DFT results

LaYAuPd (F-43m, No. 216)
functional: rVV10
near-Fermi-level density of states (DOS, window half-width ≈ 0.2 eV): 0.848 states/eV per atom
average electron speed at the Fermi level: 4.355 10⁵ m/s

BaMgAl (I4/mmm), +2% uniaxial strain along [110], other dimensions held
functional: HSE06
near-Fermi-level density of states (DOS, window half-width ≈ 0.2 eV): 0.576 states/eV per atom
strain energy: 2.155 meV/atom
axial stress under uniaxial loading (tensile positive): 1.000 GPa